Calculated properties

crystal  system  functional  remark  result
amorphous InGaZnO4  Ga atom (neighbours O at 1.85, 1.87 and 1.92 Å; H at 1.60 Å; nearest metal Ga at 2.97 Å; 1.6 Å from the defect) at interstitial H (charge -1; as H on metal; nearest metals Ga at 1.6 Å, Zn at 2.0 Å, Ga at 2.8 Å, In at 3.0 Å and Ga at 3.3 Å)  r2SCAN ΔSCF  not checked against measurements; a learned potential made the glass; usually not the lowest form at this charge; includes a lasting rearrangement of the glass; without the cell's charged background, about 0.2 eV higher per unit of positive charge  core-level Ga 2p binding-energy shift (relative to its element's mean in the defect-free film) 0.02 eV
WCl₅ on amorphous SiO₂ with 4.1 OH/nm²  molecular adsorption, coverage 0.69 nm⁻²  RPBE-D3//r2SCAN+rVV10  the same calculation in r2SCAN+rVV10 missed its lab check; one small patch, and a learned potential made the glass; the surface is metastable, as it has a lower form  adsorption energy (negative if bound) -0.92 eV